First-principles data

| Crystal | System | Method | Remark | Share of surface-reflected electrons that conserve k∥ | Fraction of electrons reflected into a different band |
|---|---|---|---|---|---|
| Pmmn Cu3Al(100) roughened by a half-monolayer strip of its own atoms between two straight steps | steps about 15.4 Å apart, 138 Å² surface cell, with the a axis shorter than b | r2SCAN | not checked against measurements | 0.38 | 0.48 |
| C adatom on bcc W(110), one per surface cell | surface area per cell: 114 Å² | r2SCAN | not checked against measurements | 0.73 | 0.17 |
| C54 TiSi2(001) with one adsorbed Al atom per cell | 157 Å² surface cell, with a the shortest axis and c the longest | r2SCAN | not checked against measurements; the bare face reconstructs in this cell | 0.58 | 0.36 |
| fluorite AuAl2(110) slab carrying one C adatom per surface supercell | surface area per cell: 153 Å² | r2SCAN | not checked against measurements; the bare face reconstructs in this cell | 0.48 | 0.40 |
| Cl/PdSi(010), MnP-type substrate, one adsorbed Cl atom per cell | surface area per cell: 137 Å² | r2SCAN | not checked against measurements | 0.75 | 0.42 |
| L12 Al3Zr(111) with 16.4 O atoms per nm², deposited at random and annealed | averaged over 2 independent structures, in-plane cell area 116 Å² | r2SCAN | not checked against measurements; a wider cell would probably scatter more | 0.58 | 0.22 |
| P21/m AuAl(010) with one adsorbed Cl atom per cell | 160 Å² surface cell, cell with β = 92° | r2SCAN | not checked against measurements; a wider cell would probably scatter more | 0.91 | 0.21 |
| CsCl-type OsAl(110) roughened by a half-monolayer strip of its own atoms between two straight steps | steps about 12.7 Å apart, 76 Å² surface cell | r2SCAN | not checked against measurements; the bare face reconstructs in a wider cell | 0.34 | 0.37 |